| Crystal | Symmetry | Method | Remark | Highest zone-center phonon [cm-1] |
|---|---|---|---|---|
| Pd7Ni5 | C2/m | MACE-MPA-0 (machine-learned potential) | without LO-TO splitting | 235 |
| MoTlOI4 | C2 | rVV10 | not the ground state; without LO-TO splitting | 642 |
| Zr5Fe4Co | P4/mmm | DFT-PBEsol | without LO-TO splitting | 262 |
| CaAu3Zn3 | P63/m | PET-OMat-S (machine-learned potential) | without LO-TO splitting | 198 |
| CaCuBi | P-62m | DFT-PBEsol | without LO-TO splitting | 248 |
| Co5Ni2 | C2/m | DFT-PBEsol | without LO-TO splitting | 273 |
| Sn2GeSi | P21/m | DFT-PBEsol | without LO-TO splitting | 368 |
| OsTlOCl4 | C2/m | rVV10 | without LO-TO splitting | 734 |
| CsYCdBr6 | P312 | DFT-PBEsol | without LO-TO splitting | 203 |
| Co5CuAl6 | Cmmm | EAM (force field) | without LO-TO splitting | 333 |
| SrSiV2O8 | P-3 | LDA+U | without LO-TO splitting | 985 |
| Y3RuAu2 | P4/mmm | PET-OMat-S (machine-learned potential) | without LO-TO splitting | 201 |
| WPt5 | R32 | EAM (force field) | without LO-TO splitting | 151 |
| Sr2SbSnP | P21/m | PET-OMat-S (machine-learned potential) | without LO-TO splitting | 283 |
| Y4ScCu5 | P4/mmm | DFT-PBEsol | without LO-TO splitting | 222 |
| Ti2W2CN | I-4m2 | DFT-PBEsol | without LO-TO splitting | 706 |